With HSE06, we obtain for the N_O defect near the interface of SiO2 with the polar faces of Al0.25Ga0.75N (2.5 Å into the amorphous SiO2 from interface 2, the N face, (000-1), of Al0.25Ga0.75N against SiO2, at a site bonded to 2 Si) (remark: one site in one model; includes a wider rearrangement of the stack; not converged with the cell's size; this method missed its lab check; includes rebonding) a Franck–Condon (vertical) charge transition level, +3 → +2, above the Al0.25Ga0.75N valence band edge of 2.57 eV, an ionic relaxation energy in charge state +2 after a vertical transition from charge state +3 of 2.12 eV and a mass-weighted displacement ΔQ between charge states +3 and +2 of 15.6 amu^½ Å.
Calculations on near-interface V_N, Si3N4 on the polar faces of Al0.25Ga0.75N (3.9 Å into the Al0.25Ga0.75N from interface 1, the metal face, (0001), of Al0.25Ga0.75N against Si3N4, at a site bonded to 4 Ga) with HSE06 (remark: one site in one model; a metastable level; this method missed its lab check) yield a Franck–Condon (vertical) charge transition level, +3 → +2, above the Al0.25Ga0.75N valence band edge of 1.68 eV, an ionic relaxation energy in charge state +2 after a vertical transition from charge state +3 of 0.99 eV and a mass-weighted displacement ΔQ between charge states +3 and +2 of 4.1 amu^½ Å.